inverse spinel CuGa2O4 (Imma), Si substituting for Ga (4-fold site), 1 in 8 | r²SCAN+D4 | net spin moment of the cell 3 μB | largest spin moment on one atom 0.605 μB
Bi2 Ca2 Cd1(100) slab (Cmc2<sub>1</sub>), thickness t = 7.1 Å | DFT (PBEsol) | calculated smallest direct gap 0.284 eV
Pd1 V1 (P4/mmm) | DFT (PBEsol) | density of states within about 0.2 eV of the Fermi level 0.922 states/eV per atom | mean Fermi velocity 3.866 10⁵ m/s | shear modulus (Hill average) 107.9 GPa | Young's modulus (Hill average) 278.6 GPa | elastic constant C11 440.7 GPa | elastic constant C12 71.37 GPa
Se5 V1 (Cmcm) | rVV10 | lowest optical phonon at the zone centre (negative if imaginary) 25.08 cm⁻¹
Cu1 Mn4 S8(001) slab (F-43m), thickness t = 9.2 Å | HSE06 hybrid DFT (remark: not the ground state) | calculated band gap 0.00 eV
MgPd3In3 (R-3m), neutral Pd vacancy, 28-atom cell | HSE06 hybrid DFT | density of states within about 0.4 eV of the Fermi level 0.321 states/eV per atom
GaB3P4 (Amm2) | DFT (PBEsol) | Vickers hardness (empirical estimate) 12.34 GPa | longitudinal speed of sound in a polycrystal 8.434 km/s | transverse speed of sound in a polycrystal 4.987 km/s | elastic Debye temperature 677.9 K
As1 K2 Pb2 Sb1 (P3m1) | DFT-LDA (remark: doubtful: it includes the strain energy of another functional's geometry) | formation energy -0.30 eV per atom